Computed values

At the DFT-LDA level, Cu replacing Au (4-fold site) in potassium gold hydride (KAuH3) (space group I4/mmm) (1 in 8) shows a calculated largest gap near EF of 0.522 eV and a calculated gap between the highest occupied and lowest unoccupied levels of 0.522 eV.
At the DFT (r2SCAN) level, a neutral Mg vacancy (next to 3 S and 1 Se) in Mg2Cd3SSe4 (space group Cm) (30-atom cell) (remark: doubtful: the moment doesn't fit the electron count, so bands are partly filled on this k-mesh) shows a calculated largest gap near EF of 1.700 eV and a calculated gap between the highest occupied and lowest unoccupied levels of 0.000 eV.